an unsupported 8-cation-layer (101) slab cleaved from ferroelectric o-HfO₂ (Pca21) (polar along c, each face carrying 3 × 2 F in place of 3 O per 36 Å²) was studied in LDA on r2SCAN+rVV10 geometries (remark: not checked against measurements; includes the effect of the field from its faces' net charge; it may have no barrier to the lower form; only metastable), where its slab excess energy over the bulk crystal and isolated HF and H₂O at 0 K, divided by the combined area of both faces equals -0.721 J m⁻², its energy with respect to the bulk monoclinic (P21/c) phase and isolated HF and H₂O molecules at 0 K equals -156.1 meV per cation and its ΔE per O → 2 F exchange vs. the bare slab (HF in, H₂O out, negative if favorable) equals -2.216 eV.
Within r2SCAN+rVV10, an unsupported 2-cation-layer (100) slab cleaved from ferroelectric o-ZrO₂ (Pca21) (polar axis ∥ c, uncapped, with in-plane lattice relaxation, areas quoted as cut) (remark: not checked against measurements; the film left that phase as it relaxed, and what it became depends on the search) is found to have a slab energy in excess of the bulk crystal divided by the total area of both surfaces of 1.019 J m⁻², an energy difference E − E_m (m: bulk monoclinic P21/c phase) of 853.4 meV per cation and an absolute vacuum-level difference between the two surfaces of 0.00 eV.
an unsupported 12-cation-layer (101) slab cleaved from ferroelectric o-Hf₀.₅Zr₀.₅O₂ (Pca21) (polar axis: c, ordering: alternate Hf and Zr planes, adsorbates: none) was studied in r2SCAN+rVV10 (remark: not checked against measurements; includes the effect of the field from its faces' net charge; it may have no barrier to the lower form; only metastable), where its slab energy in excess of the bulk crystal divided by the total area of both surfaces equals 2.326 J m⁻², its energy difference E − E_m (m: bulk monoclinic P21/c phase) equals 484.0 meV per cation and its E_rel with respect to the lowest minimum located for this film equals 61 meV per cation.